{"formula": "Li2MgSi", "sg": "P-43m, no. 215", "case": "point defect v_Mg, 3c (0, 0.5, 0.5)", "xc": "DFT-HSE06", "transition level above valence band (0/-1) [eV]": 0.00, "transition level below conduction band (0/-1) [eV]": 0.49, "transition level above valence band (-1/-2) [eV]": 0.02, "transition level below conduction band (-1/-2) [eV]": 0.47}
{"formula": "(H3O)Al(H5O2)F5·2H2O(101) surface", "sg": "Pc, no. 7", "case": "terminated by HF over H and, on the other side, terminated by F over HO", "xc": "r2SCAN+rVV10", "mean surface energy [J/m²]": 0.50, "mean tensile surface stress averaged over directions [N/m]": 0.3}
{"formula": "TiFePt2", "sg": "I4/mmm", "case": "(101) surface, ending in Ti over Pt and, on the other side, ending in Pt over Fe", "xc": "DFT-r2SCAN", "mean surface energy [J/m²]": 2.53, "mean tensile surface stress averaged over directions [N/m]": 2.2}
{"formula": "AgGeSiP3", "sg": "Cm, no. 8", "case": "point defect H_i", "xc": "r2SCAN with HSE06 band edges", "remark": "further charges may be stable", "transition level above valence band (+1/-1) [eV]": 0.20, "transition level below conduction band (+1/-1) [eV]": 0.11}